Mg(OH)Br (P3m1)
functional: DFT (r2SCAN)
calculated band gap: 3.42 eV

Ca3MgSnTe5 (calcium magnesium tin telluride) (R-3m)
functional: G0W0@r²SCAN (with r²SCAN's spin-orbit coupling added)
calculated lowest direct energy gap at the G0W0 level including spin–orbit interaction: 1.09 eV
calculated G₀W₀+SOC gap difference Eg(direct) − Eg(fundamental): 0.07 eV